PET-OMat-S (machine-learned potential) gives an Al-for-Zn substitution (site 5 of 6) in ordered Mg₀.₂₅Zn₀.₇₅O (space group P3m1, #156) (substitution level 1/18) a substitution energy of -2.82 eV.

PBE predicts that In₆GaB₂Al₃Sb₁₂ (space group P1, #1) (remark: doubtful: it includes the strain energy of another functional's geometry) has a ΔH_mix relative to In₂GaAlSb₄ (Cm) and In₂BAlSb₄ (Cm) of -1.460 meV atom⁻¹.

PET-OMat-S (machine-learned potential) predicts that a neutral Se-site vacancy (next to 3 Ta) in TaVSe₄ (space group P6̄m2, #187) (24-atom host supercell, chemical potentials taken from the elemental phases) (remark: doubtful: it includes the strain energy of another functional's geometry) has a formation energy E_f of 2.53 eV.

PBEsol gives a Ge-for-Si substitution in HgCu₂SiSe₄ (space group I4̄, #82) (substitution level 1/4) a calculated energy separation between the highest filled and lowest empty states of 0.000 eV.

LDA predicts that the (10-10) surface of wurtzite AlN (space group P63mc) (13.5 Å film) has a calculated bandgap of 2.95 eV. When bulk AlN (wurtzite, P63mc) is measured, the band gap is 6.2 eV (300 K, direct).

HSE06 predicts that ordered Mg₀.₄Zn₀.₆O (space group R3m, #160) has a calculated max. energy gap near EF of 2.982 eV and a calculated energy separation between the highest filled and lowest empty states of 2.982 eV. As measured, Mg0.4Zn0.6O (alloy, wurtzite, P63mc) has an optical gap of 4.35 eV (film, 298 K, approximate, excitonic absorption edge, barrier layers, optical transmittance).

PBE+D3(BJ) gives a neutral native Te interstitial in tellurantimony (diantimony tritelluride) (Te-rich chemical potentials, 35 atoms per supercell, biaxial ε∥ = +3% in (0001)) a formation energy E_f of 2.03 eV.

r²SCAN predicts that an O-for-C substitution (next to 6 Ta) in Hf₂Ta₃C₅ (space group I4/mmm, #139) (10% O substitution) has a mean density of states in a window of roughly ±0.4 eV centred on EF of 0.306 states/eV per atom.

MACE-MPA-0 (machine-learned potential) gives Hf2S (space group P63/mmc) a formation enthalpy of -1.04 eV/atom.

revPBE predicts that the (110) face of cubic boron monophosphide (8.0 Å thick) has an electron affinity (EA) of 5.03 eV.

MACE-MPA-0 (machine-learned potential) predicts that the (101̄0) face of fully lithiated graphite (LiC₆) (3.7 Å thick) has a surface energy σ of 3.50 J/m^2.

CHGNet 0.3.0 (machine-learned potential) gives PbSnSeTe (space group R3m) an average volume per atom of 31.3 Å³ per atom.

vdW-DF-cx predicts that a sheet of In2ClBr (space group Amm2) (1 layer) (remark: doubtful) has an E_vac − E_VBM of 4.90 eV.

LDA predicts that 3C-carborundum (space group F4̄3m, #216) has a maximum zone-centre vibrational frequency of the computational cell of 829.6 cm⁻¹.

PBE predicts that ScAgGe (space group P-62m) has a mean density of states in a window of roughly ±0.2 eV centred on EF of 0.182 states/eV per atom.

SCAN predicts that the (100) face of polar orthorhombic hafnium(IV) oxide (space group Pca2₁, #29) (10.4 Å thick) has an electron affinity (EA) of 2.96 eV. When HfO2 (phase not stated) is measured, the electron affinity is 2.5 eV.